First-principles data

At the LAK on r2SCAN geometries level, a Zn atom (bonded to 3 O at 1.90 to 1.97 Å) in amorphous InGaZnO4 quenched at 270 K/ps (defect-free, quenched sample 8) (remark: such values missed their lab check; a learned potential made the glass) shows a ⁶⁷Zn quadrupole coupling C_Q (eQV_zz/h) of 46.9 MHz.
At the r2SCAN level, a Zn atom (bonded to 4 O; 3.92 Å from the defect) at an O vacancy (charge +2; the missing O was bonded to 4 Zn; nearest metals Zn at 2.4 Å, Zn at 2.5 Å, Zn at 2.5 Å, Zn at 2.6 Å and Zn at 2.8 Å) in amorphous oxide of In and Zn in the atomic ratio 1:3 (remark: such values missed their lab check; a learned potential made the glass) shows a ⁶⁷Zn quadrupole coupling C_Q (eQV_zz/h) of -17.1 MHz and an electric field gradient asymmetry parameter of 0.78.